{"compound": "nickel monosilicide (NiSi)", "space_group": "Pnma", "system": "MnP-type, b < a < c, uniaxial compression along [010], all other stress components relaxed", "method": "RPBE", "remark": "not checked against measurements; not well converged with the k-mesh, so an early peak may not be real", "ideal compressive strength (first peak of the true stress) [GPa]": 1.87, "engineering compressive strain at the peak stress [%]": 3.2}
{"compound": "Si3N4", "space_group": "P63/m", "system": "β-Si3N4-type structure, in compression along [0001], other stresses relaxed", "method": "PBEsol", "remark": "not checked against measurements; in r2SCAN an instability sets in before the peak", "ideal compressive strength (first peak of the true stress) [GPa]": 221.2, "engineering compressive strain at the peak stress [%]": 24}
{"compound": "W", "space_group": "Im-3m", "system": "in compression along [100], other stresses relaxed", "method": "RPBE", "remark": "not checked against measurements", "ideal compressive strength (first peak of the true stress) [GPa]": 44.7, "engineering compressive strain at the peak stress [%]": 10.9}
{"compound": "molybdenum disilicide (MoSi2)", "space_group": "I4/mmm", "system": "C11b-type, [100] compression, transverse and shear stresses relaxed", "method": "PBEsol", "remark": "not checked against measurements; in r2SCAN an instability sets in before the peak", "ideal compressive strength (first peak of the true stress) [GPa]": 53.2, "engineering compressive strain at the peak stress [%]": 14.7}